Relaxed structures from a DFT study of these cases:
- a layer of atomic N on the Rh(100) surface; 10.4 N atoms/nm²
- subsurface interstitial N under the Rh(100) surface
- inward diffusion of N at the Rh(100) surface
- outward diffusion of N at the Rh(100) surface
- the transition state for diffusion of N into the Rh(100) surface

They can include metastable forms, forms that only their symmetry keeps from distorting, and reference structures, such as a clean host or a free molecule. Many lattices were held, and may come from another functional. Learned potentials proposed many of the starting structures, and made any amorphous part.

A slab (6 N and 48 Rh atoms), relaxed in rev-vdW-DF2 with the first 16 atoms held:
54
Lattice="7.6136 0 0 0 7.6136 0 0 0 23" pbc="T T F"
Rh 1.903 0 5.5
Rh 5.71 0 5.5
Rh 0 1.903 5.5
Rh 3.807 1.903 5.5
Rh 1.903 3.807 5.5
Rh 5.71 3.807 5.5
Rh 0 5.71 5.5
Rh 3.807 5.71 5.5
Rh 0 0 7.403
Rh 3.807 0 7.403
Rh 1.903 1.903 7.403
Rh 5.71 1.903 7.403
Rh 0 3.807 7.403
Rh 3.807 3.807 7.403
Rh 1.903 5.71 7.403
Rh 5.71 5.71 7.403
Rh 5.714 0.001 9.297
Rh 0.001 1.901 9.302
Rh 3.807 1.904 9.308
Rh 1.904 3.804 9.302
Rh 5.707 3.808 9.297
Rh 0 5.71 9.307
Rh 3.806 5.708 9.302
Rh 1.903 7.611 9.302
Rh 0.013 0.008 11.226
Rh 1.907 1.909 11.226
Rh 5.711 1.895 11.206
Rh 0.015 3.796 11.226
Rh 3.794 3.814 11.226
Rh 1.899 5.716 11.226
Rh 5.709 5.701 11.206
Rh 3.792 7.603 11.226
Rh 3.783 1.899 13.033
Rh 0.024 5.706 13.033
Rh 0.029 1.922 13.073
Rh 5.721 3.783 13.079
Rh 3.778 5.728 13.073
Rh 5.699 7.59 13.079
Rh 1.889 3.791 13.169
Rh 1.917 7.598 13.169
N 5.642 3.609 15
N 5.777 7.416 15
Rh 0.052 0.289 15.231
Rh 3.753 4.096 15.232
Rh 2.361 1.745 15.359
Rh 5.235 1.732 15.369
Rh 6.185 5.539 15.368
Rh 1.445 5.551 15.359
Rh 0.014 3.209 15.588
Rh 3.792 7.016 15.589
N 0.756 1.631 16.343
N 3.05 5.438 16.343
N 3.759 1.127 16.453
N 0.047 4.934 16.452

A slab (6 N and 48 Rh atoms), relaxed in rev-vdW-DF2 with the first 16 atoms held:
54
Lattice="7.6136 0 0 0 7.6136 0 0 0 23" pbc="T T F"
Rh 1.903 0 5.5
Rh 5.71 0 5.5
Rh 0 1.903 5.5
Rh 3.807 1.903 5.5
Rh 1.903 3.807 5.5
Rh 5.71 3.807 5.5
Rh 0 5.71 5.5
Rh 3.807 5.71 5.5
Rh 0 0 7.403
Rh 3.807 0 7.403
Rh 1.903 1.903 7.403
Rh 5.71 1.903 7.403
Rh 0 3.807 7.403
Rh 3.807 3.807 7.403
Rh 1.903 5.71 7.403
Rh 5.71 5.71 7.403
Rh 5.711 0.001 9.296
Rh 0 1.904 9.307
Rh 3.812 1.903 9.308
Rh 1.904 3.808 9.296
Rh 5.711 3.806 9.296
Rh 0.005 5.71 9.308
Rh 3.807 5.71 9.307
Rh 1.904 7.612 9.296
Rh 0.013 0.012 11.209
Rh 1.92 1.903 11.234
Rh 5.712 1.903 11.216
Rh 0.013 3.795 11.209
Rh 3.82 3.819 11.209
Rh 1.906 5.71 11.217
Rh 5.727 5.71 11.234
Rh 3.82 7.601 11.209
Rh 3.799 1.903 13.047
Rh 7.606 5.71 13.047
Rh 0.014 1.904 13.055
Rh 3.82 5.71 13.055
Rh 1.945 0.026 13.157
Rh 1.946 3.781 13.157
Rh 5.752 3.833 13.157
Rh 5.753 7.588 13.157
N 6.156 0.051 15.091
Rh 5.519 1.904 15.09
N 6.154 3.758 15.091
N 2.349 3.858 15.091
Rh 1.712 5.711 15.09
N 2.348 7.564 15.091
Rh 0.401 0.515 15.497
Rh 0.4 3.293 15.496
Rh 4.208 4.322 15.497
Rh 4.207 7.1 15.496
Rh 2.678 1.905 15.614
Rh 6.485 5.711 15.614
N 1.014 1.905 16.667
N 4.821 5.712 16.667

A slab (6 N and 48 Rh atoms), relaxed in rev-vdW-DF2 with the first 16 atoms held:
54
Lattice="7.6136 0 0 0 7.6136 0 0 0 23" pbc="T T F"
Rh 1.903 0 5.5
Rh 5.71 0 5.5
Rh 0 1.903 5.5
Rh 3.807 1.903 5.5
Rh 1.903 3.807 5.5
Rh 5.71 3.807 5.5
Rh 0 5.71 5.5
Rh 3.807 5.71 5.5
Rh 0 0 7.403
Rh 3.807 0 7.403
Rh 1.903 1.903 7.403
Rh 5.71 1.903 7.403
Rh 0 3.807 7.403
Rh 3.807 3.807 7.403
Rh 1.903 5.71 7.403
Rh 5.71 5.71 7.403
Rh 0.006 1.9 9.296
Rh 3.802 1.901 9.298
Rh 1.903 3.812 9.307
Rh 5.717 3.807 9.302
Rh -0.001 5.716 9.305
Rh 3.805 5.711 9.301
Rh 1.901 7.611 9.304
Rh 5.705 7.611 9.309
Rh 1.895 1.901 11.206
Rh 5.714 1.926 11.223
Rh 3.819 3.81 11.21
Rh 7.599 3.805 11.227
Rh 1.911 5.712 11.223
Rh 5.712 5.702 11.223
Rh 3.807 7.613 11.23
Rh 7.606 7.608 11.214
Rh 1.871 0.035 13.05
Rh 5.717 0.016 13.021
Rh 1.941 3.794 13.009
Rh 3.807 1.902 13.124
Rh 7.591 1.931 13.147
Rh 5.749 3.769 13.106
Rh 0.016 5.722 13.161
Rh 3.826 5.739 13.156
N 3.677 1.915 15.083
N 4.035 6.113 15.063
Rh 7.343 0.183 15.178
Rh 1.793 1.749 15.197
Rh 3.771 3.865 15.206
N 0.318 5.967 15.154
Rh 0.916 4.164 15.321
Rh 5.936 5.412 15.363
Rh 2.22 6.575 15.427
Rh 4.691 0.344 15.55
Rh 6.345 2.621 15.824
N 0.602 2.69 16.408
N 5.227 4.027 16.48
N 6.228 0.836 16.581

A slab (6 N and 48 Rh atoms), relaxed in rev-vdW-DF2 with the first 16 atoms held:
54
Lattice="7.6136 0 0 0 7.6136 0 0 0 23" pbc="T T F"
Rh 1.903 0 5.5
Rh 5.71 0 5.5
Rh 0 1.903 5.5
Rh 3.807 1.903 5.5
Rh 1.903 3.807 5.5
Rh 5.71 3.807 5.5
Rh 0 5.71 5.5
Rh 3.807 5.71 5.5
Rh 0 0 7.403
Rh 3.807 0 7.403
Rh 1.903 1.903 7.403
Rh 5.71 1.903 7.403
Rh 0 3.807 7.403
Rh 3.807 3.807 7.403
Rh 1.903 5.71 7.403
Rh 5.71 5.71 7.403
Rh 1.903 0 9.295
Rh 5.71 0 9.296
Rh 0 1.904 9.303
Rh 3.807 1.903 9.303
Rh 1.903 3.807 9.296
Rh 5.71 3.807 9.295
Rh 0 5.711 9.303
Rh 3.806 5.71 9.303
Rh 0 0.001 11.22
Rh 1.905 1.904 11.22
Rh 5.711 1.903 11.22
Rh 0 3.808 11.22
Rh 3.807 3.806 11.22
Rh 1.902 5.71 11.22
Rh 5.709 5.71 11.22
Rh 3.807 7.612 11.22
Rh 5.71 0 13.118
Rh 3.801 1.909 13.061
Rh 7.608 1.898 13.061
Rh 1.904 3.807 13.118
Rh 0.006 5.705 13.062
Rh 3.812 5.716 13.062
Rh 1.903 0 13.165
Rh 5.71 3.807 13.165
Rh 3.859 0.01 15.087
Rh 5.7 1.851 15.087
Rh 1.894 1.955 15.087
Rh 0.052 3.797 15.087
Rh 3.755 3.817 15.087
Rh 1.913 5.658 15.087
Rh 5.72 5.762 15.087
Rh 7.562 7.604 15.087
N 1.903 0 15.317
N 5.71 3.807 15.316
N 5.269 0.441 16.51
N 1.462 3.366 16.511
N 2.344 4.248 16.511
N 6.152 7.172 16.51

A slab (6 N and 48 Rh atoms), relaxed in rev-vdW-DF2 with the first 16 atoms held:
54
Lattice="7.6136 0 0 0 7.6136 0 0 0 23" pbc="T T F"
Rh 1.903 0 5.5
Rh 5.71 0 5.5
Rh 0 1.903 5.5
Rh 3.807 1.903 5.5
Rh 1.903 3.807 5.5
Rh 5.71 3.807 5.5
Rh 0 5.71 5.5
Rh 3.807 5.71 5.5
Rh 0 0 7.403
Rh 3.807 0 7.403
Rh 1.903 1.903 7.403
Rh 5.71 1.903 7.403
Rh 0 3.807 7.403
Rh 3.807 3.807 7.403
Rh 1.903 5.71 7.403
Rh 5.71 5.71 7.403
Rh 5.714 0.003 9.303
Rh 0.003 1.903 9.298
Rh 3.811 1.903 9.301
Rh 1.9 3.812 9.296
Rh 5.714 3.804 9.303
Rh 3.811 5.71 9.3
Rh 7.608 5.71 9.305
Rh 1.9 7.609 9.296
Rh 0.007 0.002 11.231
Rh 1.914 1.903 11.216
Rh 5.714 1.903 11.209
Rh 0.007 3.805 11.231
Rh 3.799 3.812 11.214
Rh 1.901 5.71 11.214
Rh 5.692 5.71 11.226
Rh 3.799 7.609 11.214
Rh 0.032 1.903 13.044
Rh 3.794 1.904 13.017
Rh 1.917 0.017 13.145
Rh 1.917 3.79 13.145
Rh 5.736 3.835 13.137
Rh 0.002 5.711 13.062
Rh 3.755 5.71 13.052
Rh 5.736 7.586 13.137
Rh 5.521 1.903 15.078
N 6.004 3.817 15.105
Rh 1.687 5.711 15.083
N 6.003 7.603 15.105
Rh 0.35 0.44 15.304
Rh 2.704 1.902 15.315
Rh 0.35 3.366 15.303
Rh 4.032 4.228 15.262
Rh 4.033 7.191 15.264
Rh 6.545 5.71 15.536
N 3.223 5.709 16.121
N 1.123 1.903 16.248
N 6.429 5.708 17.546
N 6.462 5.712 18.669

A slab (6 N and 48 Rh atoms), relaxed in rev-vdW-DF2 with the first 16 atoms held:
54
Lattice="7.6136 0 0 0 7.6136 0 0 0 23" pbc="T T F"
Rh 1.903 0 5.5
Rh 5.71 0 5.5
Rh 0 1.903 5.5
Rh 3.807 1.903 5.5
Rh 1.903 3.807 5.5
Rh 5.71 3.807 5.5
Rh 0 5.71 5.5
Rh 3.807 5.71 5.5
Rh 0 0 7.403
Rh 3.807 0 7.403
Rh 1.903 1.903 7.403
Rh 5.71 1.903 7.403
Rh 0 3.807 7.403
Rh 3.807 3.807 7.403
Rh 1.903 5.71 7.403
Rh 5.71 5.71 7.403
Rh 1.906 0 9.301
Rh 3.807 1.903 9.308
Rh 7.611 1.905 9.303
Rh 1.908 3.806 9.293
Rh 5.703 3.809 9.303
Rh 3.809 5.708 9.309
Rh 7.612 5.707 9.306
Rh 5.71 7.612 9.294
Rh 1.904 1.906 11.214
Rh 5.72 1.89 11.211
Rh 0.011 3.802 11.228
Rh 3.799 3.812 11.22
Rh 1.888 5.698 11.226
Rh 5.718 5.718 11.232
Rh 3.814 7.602 11.215
Rh 7.602 7.611 11.207
Rh 3.784 1.911 13.036
Rh 7.607 1.917 13.048
Rh 5.714 3.779 13.11
Rh 0.027 5.7 13.074
Rh 3.793 5.697 13.058
Rh 1.906 7.59 13.085
Rh 1.878 3.787 13.167
Rh 5.69 7.596 13.178
N 5.487 3.498 15.016
N 1.842 7.387 14.99
N 5.474 7.404 15.147
Rh 2.117 1.789 15.198
Rh 3.599 3.985 15.243
Rh 7.465 0.297 15.326
Rh 6.057 5.496 15.338
Rh 4.991 1.661 15.394
Rh 7.473 3.16 15.628
Rh 1.31 5.439 15.63
Rh 3.611 6.782 15.611
N 0.67 1.651 16.436
N 7.38 4.839 16.546
N 3.01 5.183 16.547

A slab (6 N and 48 Rh atoms), relaxed in rev-vdW-DF2 with the first 16 atoms held:
54
Lattice="7.6136 0 0 0 7.6136 0 0 0 23" pbc="T T F"
Rh 1.903 0 5.5
Rh 5.71 0 5.5
Rh 0 1.903 5.5
Rh 3.807 1.903 5.5
Rh 1.903 3.807 5.5
Rh 5.71 3.807 5.5
Rh 0 5.71 5.5
Rh 3.807 5.71 5.5
Rh 0 0 7.403
Rh 3.807 0 7.403
Rh 1.903 1.903 7.403
Rh 5.71 1.903 7.403
Rh 0 3.807 7.403
Rh 3.807 3.807 7.403
Rh 1.903 5.71 7.403
Rh 5.71 5.71 7.403
Rh 1.905 0 9.301
Rh 5.711 0.006 9.302
Rh 0.002 1.901 9.302
Rh 3.805 1.899 9.304
Rh 1.904 3.804 9.303
Rh 5.711 3.805 9.306
Rh 3.807 5.711 9.302
Rh 7.612 5.713 9.313
Rh 7.607 0 11.218
Rh 1.912 1.901 11.158
Rh 5.714 1.89 11.219
Rh 3.819 3.822 11.202
Rh 7.605 3.805 11.223
Rh 1.897 5.717 11.21
Rh 5.713 5.716 11.231
Rh 3.813 7.599 11.221
Rh 0.031 5.708 13.044
Rh 3.769 5.691 13.047
Rh 0.015 1.91 13.15
Rh 3.805 1.904 13.111
Rh 5.717 3.784 13.105
Rh 1.889 3.848 13.176
Rh 1.9 7.552 13.233
Rh 5.703 7.597 13.153
N 1.936 1.903 13.764
N 5.634 3.531 15.029
N 5.679 7.43 15.123
Rh 3.763 4.056 15.32
Rh 0.036 0.237 15.366
Rh 5.202 1.695 15.429
Rh 1.386 5.463 15.415
Rh 6.174 5.497 15.368
Rh 3.724 7.009 15.362
Rh 2.332 1.74 15.619
Rh 7.569 3.142 15.781
N 3.051 5.524 16.292
N 7.592 4.905 16.53
N 0.71 1.539 16.552

A slab (6 N and 48 Rh atoms), relaxed in rev-vdW-DF2 with the first 16 atoms held:
54
Lattice="7.6136 0 0 0 7.6136 0 0 0 23" pbc="T T F"
Rh 1.903 0 5.5
Rh 5.71 0 5.5
Rh 0 1.903 5.5
Rh 3.807 1.903 5.5
Rh 1.903 3.807 5.5
Rh 5.71 3.807 5.5
Rh 0 5.71 5.5
Rh 3.807 5.71 5.5
Rh 0 0 7.403
Rh 3.807 0 7.403
Rh 1.903 1.903 7.403
Rh 5.71 1.903 7.403
Rh 0 3.807 7.403
Rh 3.807 3.807 7.403
Rh 1.903 5.71 7.403
Rh 5.71 5.71 7.403
Rh 1.901 0.001 9.31
Rh 5.704 0.003 9.292
Rh 0.005 1.898 9.307
Rh 3.808 1.903 9.314
Rh 1.905 3.798 9.292
Rh 5.711 3.804 9.303
Rh 3.808 5.724 9.29
Rh 7.613 5.712 9.307
Rh 0 0.006 11.222
Rh 5.719 1.896 11.202
Rh 0.025 3.792 11.225
Rh 3.793 3.813 11.203
Rh 1.903 5.703 11.198
Rh 5.709 5.714 11.213
Rh 3.811 7.603 11.213
Rh 1.898 1.918 11.252
Rh 0.028 5.682 13.034
Rh 3.793 5.696 13.03
Rh 0.024 1.927 13.114
Rh 3.854 1.957 13.099
Rh 5.739 3.826 13.061
Rh 1.913 3.821 13.176
Rh 1.831 7.534 13.169
Rh 5.754 7.565 13.151
N 3.044 0.757 14.344
N 5.914 3.815 15.002
N 6.069 0.003 15.104
Rh 5.573 1.912 15.187
Rh 4.047 4.255 15.308
Rh 1.715 5.673 15.33
Rh 4.09 7.144 15.422
Rh 0.363 0.458 15.459
Rh 6.48 5.713 15.479
Rh 2.586 2.064 15.62
Rh 0.292 3.38 15.648
N 3.319 5.647 16.332
N 0.345 5.098 16.511
N 0.988 1.85 16.566

A slab (6 N and 48 Rh atoms), relaxed in rev-vdW-DF2 with the first 16 atoms held:
54
Lattice="7.6136 0 0 0 7.6136 0 0 0 23" pbc="T T F"
Rh 1.903 0 5.5
Rh 5.71 0 5.5
Rh 0 1.903 5.5
Rh 3.807 1.903 5.5
Rh 1.903 3.807 5.5
Rh 5.71 3.807 5.5
Rh 0 5.71 5.5
Rh 3.807 5.71 5.5
Rh 0 0 7.403
Rh 3.807 0 7.403
Rh 1.903 1.903 7.403
Rh 5.71 1.903 7.403
Rh 0 3.807 7.403
Rh 3.807 3.807 7.403
Rh 1.903 5.71 7.403
Rh 5.71 5.71 7.403
Rh 1.905 0.001 9.296
Rh 3.811 1.895 9.31
Rh 7.609 1.896 9.304
Rh 1.909 3.806 9.305
Rh 5.705 3.807 9.294
Rh 3.809 5.713 9.308
Rh 7.611 5.721 9.306
Rh 5.706 7.612 9.301
Rh 0.002 0.004 11.232
Rh 1.906 1.895 11.21
Rh 5.717 1.909 11.221
Rh 3.824 3.814 11.212
Rh 7.6 3.812 11.196
Rh 1.887 5.724 11.224
Rh 5.721 5.705 11.235
Rh 3.804 7.597 11.221
Rh 3.784 1.88 13.031
Rh 0.002 1.95 13.047
Rh 1.912 3.815 13.071
Rh 0.036 5.714 13.074
Rh 3.793 5.701 13.059
Rh 1.879 0.003 13.175
Rh 5.713 0.002 13.156
Rh 5.709 3.82 13.17
N 2.07 3.908 14.953
N 5.636 0.159 15.126
N 5.433 3.919 15.114
Rh 0.009 0.458 15.244
Rh 3.662 7.379 15.182
Rh 2.217 1.99 15.271
Rh 5.042 2.04 15.366
Rh 6.129 5.826 15.406
Rh 7.431 3.363 15.626
Rh 1.337 5.764 15.621
Rh 3.682 4.626 15.709
N 0.685 1.763 16.377
N 2.955 6.297 16.517
N 7.444 5.077 16.563

A slab (6 N and 48 Rh atoms), relaxed in rev-vdW-DF2 with the first 16 atoms held:
54
Lattice="7.6136 0 0 0 7.6136 0 0 0 23" pbc="T T F"
Rh 1.903 0 5.5
Rh 5.71 0 5.5
Rh 0 1.903 5.5
Rh 3.807 1.903 5.5
Rh 1.903 3.807 5.5
Rh 5.71 3.807 5.5
Rh 0 5.71 5.5
Rh 3.807 5.71 5.5
Rh 0 0 7.403
Rh 3.807 0 7.403
Rh 1.903 1.903 7.403
Rh 5.71 1.903 7.403
Rh 0 3.807 7.403
Rh 3.807 3.807 7.403
Rh 1.903 5.71 7.403
Rh 5.71 5.71 7.403
Rh 1.898 0.002 9.299
Rh 3.812 1.901 9.308
Rh 7.612 1.901 9.298
Rh 1.901 3.805 9.301
Rh 5.709 3.806 9.309
Rh 0.002 5.712 9.306
Rh 3.807 5.71 9.303
Rh 5.712 7.611 9.302
Rh 1.901 5.713 11.149
Rh 3.819 0.001 11.209
Rh 7.603 0.013 11.213
Rh 1.894 1.9 11.229
Rh 5.713 1.899 11.23
Rh 0.002 3.789 11.217
Rh 3.804 3.801 11.21
Rh 5.707 5.711 11.222
Rh 3.772 1.898 13.034
Rh 0.036 1.926 13.096
Rh 5.727 3.835 13.097
Rh 0.026 5.711 13.108
Rh 3.785 5.705 13.095
Rh 1.94 0.04 13.196
Rh 5.727 7.577 13.156
Rh 1.919 3.753 13.254
N 1.876 5.689 13.788
N 5.847 3.819 15.045
N 5.953 0.006 15.132
Rh 5.461 1.918 15.066
Rh 0.289 0.438 15.343
Rh 2.627 1.972 15.371
Rh 3.97 7.231 15.402
Rh 4.007 4.311 15.48
Rh 6.404 5.716 15.526
Rh 0.208 3.364 15.691
Rh 1.671 5.706 15.752
N 1.094 1.795 16.356
N 3.399 5.793 16.501
N 0.158 5.025 16.661

A slab (6 N and 48 Rh atoms), relaxed in rev-vdW-DF2 with the first 16 atoms held:
54
Lattice="7.6136 0 0 0 7.6136 0 0 0 23" pbc="T T F"
Rh 1.903 0 5.5
Rh 5.71 0 5.5
Rh 0 1.903 5.5
Rh 3.807 1.903 5.5
Rh 1.903 3.807 5.5
Rh 5.71 3.807 5.5
Rh 0 5.71 5.5
Rh 3.807 5.71 5.5
Rh 0 0 7.403
Rh 3.807 0 7.403
Rh 1.903 1.903 7.403
Rh 5.71 1.903 7.403
Rh 0 3.807 7.403
Rh 3.807 3.807 7.403
Rh 1.903 5.71 7.403
Rh 5.71 5.71 7.403
Rh 1.899 0.001 9.299
Rh 5.714 0.001 9.302
Rh 3.809 1.902 9.304
Rh 7.612 1.893 9.297
Rh 1.915 3.807 9.301
Rh 5.694 3.805 9.3
Rh 3.808 5.71 9.309
Rh 7.612 5.722 9.312
Rh 0.008 3.804 11.122
Rh 0.01 0.006 11.228
Rh 1.924 1.884 11.228
Rh 5.696 1.879 11.209
Rh 3.802 3.804 11.222
Rh 1.921 5.733 11.224
Rh 5.69 5.732 11.223
Rh 3.8 7.611 11.234
Rh 3.794 1.881 13.049
N 0.11 3.819 13.052
Rh 3.789 5.72 13.054
Rh 1.943 0.001 13.203
Rh 0.045 1.867 13.169
Rh 5.663 3.831 13.192
Rh 0.053 5.785 13.156
Rh 5.735 7.589 13.164
Rh 2.042 3.808 13.341
N 5.922 7.588 15.149
Rh 5.431 1.893 15.165
N 5.843 3.775 15.187
Rh 3.9 7.261 15.239
Rh 2.518 1.971 15.345
Rh 0.272 0.41 15.39
Rh 3.977 4.307 15.39
Rh 1.58 5.634 15.457
Rh 6.378 5.695 15.597
Rh 0.136 3.331 16.001
N 3.251 5.817 16.27
N 1.078 1.728 16.469
N 0.256 5.116 16.683

A slab (6 N and 48 Rh atoms), relaxed in rev-vdW-DF2 with the first 16 atoms held:
54
Lattice="7.6136 0 0 0 7.6136 0 0 0 23" pbc="T T F"
Rh 1.903 0 5.5
Rh 5.71 0 5.5
Rh 0 1.903 5.5
Rh 3.807 1.903 5.5
Rh 1.903 3.807 5.5
Rh 5.71 3.807 5.5
Rh 0 5.71 5.5
Rh 3.807 5.71 5.5
Rh 0 0 7.403
Rh 3.807 0 7.403
Rh 1.903 1.903 7.403
Rh 5.71 1.903 7.403
Rh 0 3.807 7.403
Rh 3.807 3.807 7.403
Rh 1.903 5.71 7.403
Rh 5.71 5.71 7.403
Rh 1.906 0.004 9.3
Rh 5.708 0 9.302
Rh 3.81 1.887 9.313
Rh 7.613 1.904 9.311
Rh 1.889 3.802 9.296
Rh 5.731 3.807 9.3
Rh 0.001 5.713 9.306
Rh 3.804 5.722 9.296
Rh 3.8 3.809 11.093
Rh 0.008 0.005 11.242
Rh 1.88 1.885 11.235
Rh 5.746 1.887 11.224
Rh 0.01 3.807 11.243
Rh 1.865 5.731 11.218
Rh 5.732 5.725 11.208
Rh 3.793 7.599 11.223
N 3.72 3.793 13.006
Rh 3.759 1.816 13.127
Rh 0.017 1.919 13.099
Rh 3.769 5.746 13.133
Rh 7.605 5.723 13.065
Rh 5.686 7.605 13.148
Rh 1.862 7.584 13.215
Rh 5.764 3.779 13.25
Rh 1.788 3.83 13.372
N 5.44 7.598 15.118
N 5.318 3.691 15.199
Rh 7.429 0.368 15.257
Rh 2.148 1.892 15.267
Rh 5.93 5.658 15.346
Rh 3.473 7.181 15.375
Rh 4.933 1.841 15.53
Rh 1.204 5.612 15.488
Rh 7.349 3.296 15.63
Rh 3.494 4.272 15.702
N 0.628 1.725 16.287
N 7.348 5.027 16.489
N 2.795 5.837 16.502

A slab (6 N and 48 Rh atoms), relaxed in rev-vdW-DF2 with the first 16 atoms held:
54
Lattice="7.6136 0 0 0 7.6136 0 0 0 23" pbc="T T F"
Rh 1.903 0 5.5
Rh 5.71 0 5.5
Rh 0 1.903 5.5
Rh 3.807 1.903 5.5
Rh 1.903 3.807 5.5
Rh 5.71 3.807 5.5
Rh 0 5.71 5.5
Rh 3.807 5.71 5.5
Rh 0 0 7.403
Rh 3.807 0 7.403
Rh 1.903 1.903 7.403
Rh 5.71 1.903 7.403
Rh 0 3.807 7.403
Rh 3.807 3.807 7.403
Rh 1.903 5.71 7.403
Rh 5.71 5.71 7.403
Rh 1.907 0.005 9.303
Rh 0.023 1.902 9.306
Rh 3.791 1.901 9.303
Rh 1.906 3.8 9.308
Rh 5.707 3.824 9.295
Rh 0 5.712 9.314
Rh 3.8 5.711 9.306
Rh 5.708 7.598 9.289
Rh 5.717 1.901 11.077
Rh 1.919 1.902 11.247
Rh 0.029 3.821 11.234
Rh 3.78 3.833 11.225
Rh 1.886 5.716 11.241
Rh 5.71 5.705 11.218
Rh 0.023 7.602 11.224
Rh 3.782 7.581 11.231
N 5.745 1.892 12.98
Rh 0.011 5.71 13.058
Rh 3.767 5.697 13.059
Rh 0.075 1.916 13.183
Rh 3.772 1.891 13.164
Rh 1.897 3.821 13.203
Rh 5.703 3.89 13.249
Rh 1.882 7.591 13.215
Rh 5.695 7.505 13.261
Rh 2.113 1.912 15.212
N 5.391 3.613 15.193
Rh 3.494 7.145 15.331
N 5.472 7.603 15.268
Rh 7.432 0.364 15.394
Rh 3.536 4.235 15.379
Rh 1.193 5.568 15.444
Rh 5.969 5.643 15.443
Rh 4.851 1.82 15.701
Rh 7.353 3.253 15.716
N 0.696 1.71 16.374
N 2.845 5.709 16.356
N 7.403 4.996 16.538

A slab (6 N and 48 Rh atoms), relaxed in rev-vdW-DF2 with the first 16 atoms held:
54
Lattice="7.6136 0 0 0 7.6136 0 0 0 23" pbc="T T F"
Rh 1.903 0 5.5
Rh 5.71 0 5.5
Rh 0 1.903 5.5
Rh 3.807 1.903 5.5
Rh 1.903 3.807 5.5
Rh 5.71 3.807 5.5
Rh 0 5.71 5.5
Rh 3.807 5.71 5.5
Rh 0 0 7.403
Rh 3.807 0 7.403
Rh 1.903 1.903 7.403
Rh 5.71 1.903 7.403
Rh 0 3.807 7.403
Rh 3.807 3.807 7.403
Rh 1.903 5.71 7.403
Rh 5.71 5.71 7.403
Rh 5.7 0.003 9.29
Rh 3.83 1.896 9.29
Rh 7.603 1.914 9.298
Rh 1.899 3.82 9.29
Rh 5.712 3.804 9.306
Rh -0.001 5.695 9.303
Rh 3.8 5.716 9.307
Rh 1.912 7.601 9.297
Rh 5.705 1.9 11.233
Rh 1.981 1.974 11.169
Rh 3.808 3.816 11.21
Rh 1.898 5.698 11.239
Rh 5.701 5.707 11.221
Rh 7.548 7.552 11.187
Rh 0.003 3.794 11.27
Rh 3.808 7.605 11.252
N 0.982 0.948 12.42
Rh 3.804 5.665 13.047
Rh 3.796 1.918 13.085
Rh 5.684 3.849 13.115
Rh 0.017 5.673 13.098
Rh 1.924 3.811 13.219
Rh 5.686 7.558 13.202
Rh 7.483 2.054 13.433
Rh 2.055 7.446 13.493
N 5.747 3.587 15.057
N 5.777 7.452 15.176
Rh 2.433 1.829 15.336
Rh 3.854 4.086 15.285
Rh 0.104 0.238 15.436
Rh 5.259 1.736 15.366
Rh 1.482 5.461 15.45
Rh 3.839 7.007 15.425
Rh 6.258 5.528 15.51
Rh 0.038 3.19 15.887
N 3.148 5.504 16.331
N 0.969 1.592 16.42
N 0.102 4.96 16.625

A slab (6 N and 48 Rh atoms), relaxed in rev-vdW-DF2 with the first 16 atoms held:
54
Lattice="7.6136 0 0 0 7.6136 0 0 0 23" pbc="T T F"
Rh 1.903 0 5.5
Rh 5.71 0 5.5
Rh 0 1.903 5.5
Rh 3.807 1.903 5.5
Rh 1.903 3.807 5.5
Rh 5.71 3.807 5.5
Rh 0 5.71 5.5
Rh 3.807 5.71 5.5
Rh 0 0 7.403
Rh 3.807 0 7.403
Rh 1.903 1.903 7.403
Rh 5.71 1.903 7.403
Rh 0 3.807 7.403
Rh 3.807 3.807 7.403
Rh 1.903 5.71 7.403
Rh 5.71 5.71 7.403
Rh 1.903 0.007 9.292
Rh 5.713 0.002 9.298
Rh 0.002 1.903 9.305
Rh 3.809 1.902 9.313
Rh 1.903 3.804 9.31
Rh 5.702 3.802 9.299
Rh 3.81 5.699 9.293
Rh 7.612 5.717 9.305
Rh 0.014 0.011 11.224
Rh 1.901 1.898 11.243
Rh 5.713 1.895 11.21
Rh 0.008 3.799 11.21
Rh 3.805 3.813 11.218
Rh 1.903 5.718 11.198
Rh 5.71 5.709 11.216
Rh 3.799 7.609 11.207
Rh 0.031 5.732 13.038
Rh 3.788 5.722 13.036
Rh 3.839 1.847 13.12
Rh 0.025 1.909 13.095
Rh 5.757 3.84 13.1
Rh 1.929 7.592 13.143
Rh 5.739 7.581 13.118
Rh 1.814 3.873 13.189
N 3.016 3.032 14.379
N 5.999 3.775 15.035
N 6.029 7.554 15.078
Rh 5.594 1.889 15.169
Rh 0.371 0.394 15.316
Rh 1.734 5.678 15.304
Rh 4.088 7.174 15.301
Rh 4.106 4.29 15.406
Rh 6.535 5.653 15.51
Rh 2.629 1.731 15.676
Rh 0.324 3.285 15.784
N 3.33 5.797 16.313
N 0.429 5.043 16.525
N 0.99 1.641 16.569

A slab (6 N and 48 Rh atoms), relaxed in rev-vdW-DF2 with the first 16 atoms held:
54
Lattice="7.6136 0 0 0 7.6136 0 0 0 23" pbc="T T F"
Rh 1.903 0 5.5
Rh 5.71 0 5.5
Rh 0 1.903 5.5
Rh 3.807 1.903 5.5
Rh 1.903 3.807 5.5
Rh 5.71 3.807 5.5
Rh 0 5.71 5.5
Rh 3.807 5.71 5.5
Rh 0 0 7.403
Rh 3.807 0 7.403
Rh 1.903 1.903 7.403
Rh 5.71 1.903 7.403
Rh 0 3.807 7.403
Rh 3.807 3.807 7.403
Rh 1.903 5.71 7.403
Rh 5.71 5.71 7.403
Rh 1.904 0.002 9.297
Rh 5.711 0.007 9.297
Rh 0 1.901 9.306
Rh 3.803 1.898 9.309
Rh 1.909 3.799 9.303
Rh 5.702 3.804 9.301
Rh 0.002 5.713 9.307
Rh 3.807 5.72 9.293
Rh 0.021 0.001 11.224
Rh 1.9 1.903 11.219
Rh 5.722 1.885 11.22
Rh 3.803 3.81 11.202
Rh 7.612 3.797 11.224
Rh 1.895 5.723 11.215
Rh 5.722 5.701 11.213
Rh 3.815 7.591 11.213
Rh 3.814 5.675 13.021
Rh 0.004 1.93 13.073
Rh 3.776 1.89 13.06
Rh 1.87 3.839 13.096
Rh 5.723 3.769 13.132
Rh 0.017 5.694 13.064
Rh 5.742 7.554 13.136
Rh 1.907 7.521 13.256
N 3.181 0.758 14.584
N 5.568 3.369 15.044
Rh 1.871 2.033 15.112
N 5.634 7.239 15.091
Rh 3.696 3.945 15.166
Rh 7.539 0.155 15.265
Rh 5.028 1.516 15.367
Rh 6.158 5.37 15.449
Rh 1.31 5.287 15.458
Rh 3.708 6.696 15.52
Rh 7.237 3.03 16.087
N 0.658 1.449 16.425
N 2.97 5.186 16.386
N 7.542 4.835 16.658
